DFT results

When a P atom (bonded to 3 Cl, and to Ti of the surface) of intact adsorbed PCl3 on bare C54-TiSi2(001) (coverage 0.64 per nm²) is calculated with PBEsol ΔSCF on r2SCAN+rVV10 geometries (remark: its lab check passed, but had no case like this; the thin slab distorts; the surface is metastable, as it has a lower form; at best metastable, as a reacted form is lower), the core-level P 2p3/2 binding energy (from the Fermi level, calibrated to one measured line) is 131.88 eV.

When an added P atom (bonded to 2 Si at 2.23 to 2.24 Å and 1 Al at 2.64 Å; 0.5 Å into the Si from the interface) at a Si dangling bond (backed by two Si and one O) with P in place of the Si (charge -2; 0.5 Å into the Si from the interface) in a stack of Al₂O₃/Si(001) interface is calculated with PBEsol ΔSCF on HSE06 geometries (remark: atoms' shifts narrowly missed their lab check; one small model of the interface; includes a wider rearrangement of the stack; the defect has rebonded away from its first site), the core-level P 2p3/2 binding energy (from the valence band maximum of Si, calibrated to one measured line) is 127.40 eV.

When a surface P atom (bonded to 3 In, and to In of the adsorbate; 0.1 Å below the adsorbate-free surface's top heavy atom) beside reacted InMe3 (split into C2H6In (on In and P) and CH3 (on P)) on bare InP(110) (coverage 0.68 per nm²) is calculated with HSE06 ΔSCF on r2SCAN+rVV10 geometries (remark: its lab check passed, but had no case like this; other products may be lower), the core-level P 2p3/2 binding energy (from the vacuum level of the adsorbate-free surface, calibrated to one measured line) is 133.44 eV and the core-level P 2p3/2 binding-energy shift (relative to the substrate's own line) is 0.09 eV.